First-principles data

S₂Sc [#71] by r2SCAN => volumetric mass density 3.11 g/cm³, atomization energy per atom 5.02 eV/atom
B33 AlZr, (010) facet by r2SCAN+rVV10 => work function φ 3.3 eV